Calculated properties

## wurtzite GaN (P63mc), Ir on Ga's site, charge -1, spin 3/2, about C3v symmetry, nucleus: Ga with 4 N at 1.91 to 1.95 Å, 3.25 Å from the atom with the most spin, mean of 3 alike
DD-PBE0 on HSE06 geometries results
remark: the isotropic part lacks core polarization
⁶⁹Ga isotropic hyperfine coupling: 5.19 MHz
anisotropic part (A∥ − a_iso)/2 of the ⁶⁹Ga hyperfine interaction: -0.70 MHz